Simulation summary

Q: What does r2SCAN+rVV10 give for the (010) C₁₂H₈Ca₂O₆ surface [P2₁/c, #14] (H termination above HO₂)?
A: The shift of the outer H atoms toward the vacuum, relative to the slab midplane is 0.17 Å.

Task: estimate the HSE06 result for Va_{Te} in Al₂Ag₂Te₃Se [C2, #5] (site 2a at 0 0.71 0).
Answer: (2+/0) transition level above the valence band 0.58 eV, (2+/0) transition level below the conduction band 1.49 eV, acceptor ionization energy (0/1-) 1.29 eV, (0/1-) acceptor level below the conduction band 0.77 eV, (1-/2-) double acceptor level above the valence band 1.64 eV and (1-/2-) double acceptor level below the conduction band 0.43 eV

Q: What does r²SCAN give for the (110) CsOH·2H₂O surface [Pca2₁, #29] (2 H (out of OH₂) termination above O₂H₂ (out of O₂H₄), half a layer of H, 2 H (out of O₂H₄), O (out of OH₂) and OH)?
A: The surface energy is 0.25 J/m^2.

Task: estimate the r2SCAN+rVV10 result for In₄Te₃ [Pnnm, #58].
Answer: NN In–In separation 2.78 Å and NN In–Te separation 2.83 Å